Simulation summary

zinc-blende GaAs (space group F-43m), C on Ga's site; HSE06 hybrid DFT; ε(1+/0) − E$_v$ 1.02 eV; E$_c$ − ε(1+/0) 0.33 eV; ε(0/1-) − E$_v$ 1.34 eV; E$_c$ − ε(0/1-) 0.01 eV; vs experiment: GaAs (F-43m): defect level below the conduction band 0.006 eV (for C, simple donor), defect level below the conduction band 5.9 meV (for C, donor, on Ga site), defect level above the valence band 0.026 eV (for C, shallow acceptor); GaAs (cubic, F-43m): defect level above the valence band 26 meV, or 0.026 eV (for C, 298 K, acceptor)
CuMgVO$_4$ (space group Cmcm), Mo$_{\mathrm{V}}$, in the growth that favours it most; r2SCAN with HSE06 band edges (remark: further charges may be stable); defect formation energy at the valence band maximum (q = +1) -0.11 eV; defect formation energy at the valence band maximum (q = 0) 1.63 eV; defect formation energy at the valence band maximum (q = -1) 5.12 eV
Ba3Sr3Sb2N2 (space group P63/mmc), La on Ba's site, in the growth that favours it most; r2SCAN+rVV10 with HSE06 band edges (remark: further charges may be stable); defect formation energy at the valence band maximum (q = +1) -0.84 eV; defect formation energy at the valence band maximum (q = 0) 0.50 eV
MgIrTlH$_6$ (space group P312), 193Ir Mössbauer spectrum; r2SCAN meta-GGA; quadrupole splitting ΔE$_Q$ of Ir 0.86 mm/s; zz component of the Ir electric-field-gradient tensor in its principal axis system 5.55 ×10²¹ V/m²; (V$_{xx}$ − V$_{yy}$)/V$_{zz}$ at the Ir site 0.00
Sr2NiRuO6 (space group I4/m); r2SCAN meta-GGA; Curie-Weiss temperature θ$_{CW}$ 186 K
amorphous Sc0.9Hf0.1O1.55 on GaN; r2SCAN meta-GGA (remark: a learned potential made the glass); dielectric layer mass density 4.372 g/cc; gate dielectric optical permittivity ε$_{opt}$ 4.214
dicopper tin trisulfide (Cu$_2$SnS$_3$) (space group Cc); r2SCAN meta-GGA; RMS atomic displacement (S, a axis, 298 K) 0.098 Å; b-axis RMS displacement of S at 298 K 0.098 Å; u$_{rms}$ of S along c at 298 K 0.101 Å
Sc$_2$Mg$_5$Zr (space group Amm2); r2SCAN meta-GGA; antiferromagnetic-to-paramagnetic transition temperature 38 K
Ba$_6$SeS$_4$ (space group Cmcm); r2SCAN+rVV10; volume 34.7 Å³ per atom
SrIr$_2$B$_2$ (space group Fddd); r2SCAN meta-GGA; magnitude of C$_Q$(Ir) 658 MHz; highest-frequency Ir NQR line 331 MHz
Pt13B2 (space group P-1); r2SCAN meta-GGA; zz component of the B electric-field-gradient tensor in its principal axis system -0.47 ×10²¹ V/m²
BiPoI (space group P3m1); r2SCAN+rVV10; electronic density of states N(E$_F$) with SO coupling 0.03 per eV per atom
In$_6$WO$_{12}$ (space group R-3), Eu$_{\mathrm{In}}$, in the growth that favours it most; r2SCAN with HSE06 band edges; defect formation energy at the valence band maximum (q = +1) -0.32 eV; defect formation energy at the valence band maximum (q = 0) 0.80 eV
rock-salt aluminum nitride, Al$_{\mathrm{i}}$; DD-RSH-CAM (remark: further charges may be stable); ε(1-/2-) − E$_v$ 6.15 eV; E$_c$ − ε(1-/2-) 0.63 eV; ε(2-/3-) − E$_v$ 6.20 eV; E$_c$ − ε(2-/3-) 0.57 eV
Ba$_4$IrPd (space group C2/c); r2SCAN+rVV10; volume 42.2 Å³ per atom
ditellurium pentoxide (Te$_2$O$_5$) (space group P2$_1$); r2SCAN meta-GGA; one-dimensional rms displacement of Te atoms at 0 K 0.031 Å; one-dimensional rms displacement of O atoms at 0 K 0.057 Å